Calculated properties

Calculations on iridium (111) surface, bare before adsorption, with 15.7 × 10¹⁴ H atoms/cm² adsorbed (0.76 nm² supercell) with r2SCAN+rVV10 yield a no. of broken back bonds (whole cell) of 0.0.
With CCSD(T)//ωB97X-D3(BJ), we obtain for the gas-phase dissociative electron attachment e⁻ + MoO2(OMe)2 → MoO(OMe)2 + O⁻ (remark: not checked against measurements; some of this molecule's thresholds have a large triples correction; a ground state's spin is unsure) an E_th (thermochemical, 0 K) of 5.21 eV.
Calculations on Al(N(CH₃)₂)(CH₃O)(ad) dissociation to Al(N(CH₃)₂)(ad) + CH₃O(ad) over Al₃Ta(110) with Al termination with RPBE//rev-vdW-DF2 (remark: this method puts whole depositions too far uphill) yield a reaction energy at infinite separation of the adsorbed species of 0.56 eV.
Calculations on the reaction MoF5* + H2 → MoHF4* + HF on methylated amorphous SiO₂ model of SiOCH (2.8 × 10¹⁴ Si-CH₃/cm², 1.4 × 10¹⁴ OH/cm²) following chemisorption by O-H* + MoF₆ → O-MoF₅* + HF (surface cell area 1.45 nm²) with r2SCAN+rVV10 (remark: one patch of a glass that a learned potential made; the slab may have a lower form) yield a d_TS(H–F) of the bond formed in the reaction of 1.21 Å, a d_TS(Mo–H) of the bond formed in the reaction of 1.89 Å, a H-H separation in the transition state, bond broken in the reaction of 0.95 Å, a d_TS(Mo–F) of the bond cleaved in the reaction of 2.17 Å, a lower limit of the transition-state imaginary frequency of 711 cm⁻¹ and a zero-point energy difference between the transition state and the separated reactants of 0.13 eV.